MoRuRhSi [I4/mmm] was studied in MS-PBEl, where its density of states within about 0.4 eV of the Fermi level equals 0.388 states/eV per atom.
Nb5Mn [P4/mmm] was studied in WC, where its density of states within about 0.4 eV of the Fermi level equals 1.024 states/eV per atom.
Pt5Pd [P2/m] was studied in PBEsol, where its density of states within about 0.4 eV of the Fermi level equals 1.502 states/eV per atom.
Li2Zn3Al [R-3m] was studied in r2SCAN, where its density of states within about 0.4 eV of the Fermi level equals 0.251 states/eV per atom and its highest zone-centre vibration of the computed cell equals 388.1 cm⁻¹.
Within r2SCAN+SOC, Sn2SiGe2 [R3m] is found to have a density of states within about 0.4 eV of the Fermi level of 0.044 states/eV per atom and an energy of mixing from Sn2Si3 and Sn2Ge3 in the R3m structure of 1.452 meV/atom.
Within optB86b-vdW, K2PbBiSb [Ima2] is found to have a density of states within about 0.4 eV of the Fermi level of 0.537 states/eV per atom.
Within rVV10, spinel CuGa2O4 is found to have a density of states within about 0.4 eV of the Fermi level of 0.500 states/eV per atom, a spin polarisation near the Fermi level of -69.76 % and a largest spin moment on one atom of 0.609 μB.
BaSrRu4Ge2AsP [Amm2] was studied in AM05, where its density of states within about 0.4 eV of the Fermi level equals 0.482 states/eV per atom.
Within r2SCAN+D3(BJ), HfZr3Se6Te2 [P3m1] is found to have a density of states within about 0.4 eV of the Fermi level of 0.184 states/eV per atom.
Within PBEsol, Co2Ni2AsP [Imma] (remark: doubtful: the average over energy may be far from the value at the Fermi level itself, and can even change the other way) is found to have a density of states within about 0.4 eV of the Fermi level of 0.455 states/eV per atom.
Within HISS, V2Cr3 [I4/mmm] is found to have a density of states within about 0.4 eV of the Fermi level of 0.537 states/eV per atom.
Within TM, Pt4Ni6LiAu [I4/mmm] is found to have a density of states within about 0.4 eV of the Fermi level of 1.150 states/eV per atom, a spin polarisation near the Fermi level of -43.12 % and a largest spin moment on one atom of 0.744 μB.
Mg2CuPt3Zn6 [Imm2] was studied in r2SCAN, where its density of states within about 0.4 eV of the Fermi level equals 0.310 states/eV per atom, its highest zone-centre vibration of the computed cell equals 301.3 cm⁻¹ and its energy of mixing from MgPt2Zn3 and MgCu2Zn3 in the P6/mmm structure equals -19.00 meV/atom.
Within r2SCAN, Mg4Ga4P3N [I4mm] is found to have a density of states within about 0.4 eV of the Fermi level of 0.238 states/eV per atom and a highest zone-centre vibration of the computed cell of 685.6 cm⁻¹.
Within PBEsol, Nb3VAu4 [I4/mmm] is found to have a density of states within about 0.4 eV of the Fermi level of 0.927 states/eV per atom, a spin polarisation near the Fermi level of 3.78 %, a shear modulus (Hill average) of 66.31 GPa, a Young's modulus (Hill average) of 178.4 GPa, a highest zone-centre vibration of the computed cell of 219.0 cm⁻¹ and a largest spin moment on one atom of 0.912 μB.
Within PBEsol, V2W [C2/m] is found to have a density of states within about 0.4 eV of the Fermi level of 1.131 states/eV per atom and a highest zone-centre vibration of the computed cell of 311.0 cm⁻¹.